| Crystal | Symmetry | Theory | Result | expt. |
|---|---|---|---|---|
| Zn$_3$MoN$_4$ | Pmn2$_1$ | r²SCAN | crystal density 5.96 g/cm³; E$_{hull}$ (compound itself excluded from the hull) -128 meV per atom; atomisation energy per atom 3.99 eV per atom | - |
| Cu$_4$Sn$_3$Sb | P3m1 | r2SCAN+rVV10 | crystal density 8.08 g/cm³; atomisation energy per atom 3.68 eV per atom; total density of states (TDOS) at E$_F$ 0.352 per eV per atom | - |
| BeAlVO$_4$ | Pnma | r²SCAN | crystal density 4.13 g/cm³; E$_{hull}$ (compound itself excluded from the hull) 44 meV per atom; atomisation energy per atom 6.29 eV per atom | - |
| Sc$_{18}$Sn$_4$N$_{17}$ | R$\bar{3}$m | r2SCAN+rVV10 | crystal density 4.96 g/cm³; E$_{hull}$ (compound itself excluded from the hull) 24 meV per atom; atomisation energy per atom 6.38 eV per atom; total density of states (TDOS) at E$_F$ 0.16 per eV per atom | - |
| Nb$_4$SiSe$_8$ | P6$_3$mc | r2SCAN+rVV10 | crystal density 6.30 g/cm³; E$_{hull}$ (compound itself excluded from the hull) 70 meV per atom; atomisation energy per atom 5.00 eV per atom; total density of states (TDOS) at E$_F$ 0.43 per eV per atom | - |
| CaTe | P6$_3$/mmc | r2SCAN+rVV10 | crystal density 4.31 g/cm³; E$_{hull}$ (compound itself excluded from the hull) 42 meV per atom; atomisation energy per atom 4.24 eV per atom | CaTe (B1, Fm-3m): density = 4.33 g/cm³; CaTe (Fm-3m): cohesive energy = 662 kJ/mol, or 3.43 eV per atom (heats of formation) |
| Fe4Pd4B | I4/mmm | r²SCAN | crystal density 9.18 g/cm³; E$_{hull}$ (compound itself excluded from the hull) 182 meV per atom; atomisation energy per atom 4.58 eV per atom; total density of states (TDOS) at E$_F$ 0.58 per eV per atom | - |
| Sn2GeO6 | Pnnm | r²SCAN | crystal density 6.73 g/cm³; atomisation energy per atom 4.86 eV per atom | - |
| Tb6Mg22Zr | R3m | r²SCAN | crystal density 3.63 g/cm³; E$_{hull}$ (compound itself excluded from the hull) 51 meV per atom; total density of states (TDOS) at E$_F$ 0.60 per eV per atom | - |
| AcPd3 | Pm-3m | r²SCAN | crystal density 11.51 g/cm³; atomisation energy per atom 4.71 eV per atom; total density of states (TDOS) at E$_F$ 0.214 per eV per atom | - |
| Rb$_4$BaCaH$_8$ | Pmna | r²SCAN | crystal density 2.59 g/cm³; E$_{hull}$ (compound itself excluded from the hull) 58 meV per atom; atomisation energy per atom 2.21 eV per atom | - |
| cubic double perovskite Ba$_2$YBiO$_6$ | - | r2SCAN+rVV10 | crystal density 7.04 g/cm³; E$_{hull}$ (compound itself excluded from the hull) 7 meV per atom; atomisation energy per atom 5.59 eV per atom | - |
| NaSrAlH2F4 | P321 | r2SCAN+rVV10 | crystal density 3.12 g/cm³; E$_{hull}$ (compound itself excluded from the hull) 40 meV per atom; atomisation energy per atom 4.37 eV per atom | - |
| Mg$_6$NiFeO$_8$ | P4/mmm | r2SCAN+U | crystal density 4.29 g/cm³; E$_{hull}$ (compound itself excluded from the hull) 16 meV per atom | - |
| CaMg30CrO32 | P4/mmm | r2SCAN+U | crystal density 3.64 g/cm³; E$_{hull}$ (compound itself excluded from the hull) 35 meV per atom | - |
| Ru$_{11}$ReO$_{47}$Br | P1 | optB86b-vdW | crystal density 3.65 g/cm³; E$_{hull}$ (compound itself excluded from the hull) 32 meV per atom | - |
| Sr3Pt2Sb2Cl2 | R-3m | r2SCAN+rVV10 | crystal density 6.52 g/cm³; atomisation energy per atom 4.54 eV per atom; total density of states (TDOS) at E$_F$ 0.439 per eV per atom | - |
| Ba2Sc8Ir5Al3 | I4/mmm | GGA-PBEsol | crystal density 7.31 g/cm³; E$_{hull}$ (compound itself excluded from the hull) 134 meV per atom; total density of states (TDOS) at E$_F$ 0.71 per eV per atom | - |
| PaAl$_3$ | Pm$\bar{3}$m | r²SCAN | crystal density 6.57 g/cm³; E$_{hull}$ (compound itself excluded from the hull) 30 meV per atom; atomisation energy per atom 4.54 eV per atom; total density of states (TDOS) at E$_F$ 1.18 per eV per atom | - |
| 2H-SrNiO$_3$ | - | r2SCAN+rVV10 | crystal density 5.52 g/cm³; E$_{hull}$ (compound itself excluded from the hull) 15 meV per atom; atomisation energy per atom 5.08 eV per atom | - |
| Ba8Ta16O24(PTeO3)(PO4)15 | R3 | r²SCAN | crystal density 5.48 g/cm³; E$_{hull}$ (compound itself excluded from the hull) 13 meV per atom; atomisation energy per atom 6.42 eV per atom | - |
| YMnFeO$_4$ | Pnma | r²SCAN | crystal density 4.83 g/cm³; E$_{hull}$ (compound itself excluded from the hull) 44 meV per atom; atomisation energy per atom 5.87 eV per atom | - |
| AlB$_{11}$C$_3$N$_{10}$ | Aem2 | r²SCAN | crystal density 1.93 g/cm³; E$_{hull}$ (compound itself excluded from the hull) 113 meV per atom; atomisation energy per atom 6.72 eV per atom | - |
| Ta$_2$NbN$_3$ | Cmcm | r²SCAN | crystal density 12.95 g/cm³; atomisation energy per atom 7.39 eV per atom; total density of states (TDOS) at E$_F$ 0.15 per eV per atom | - |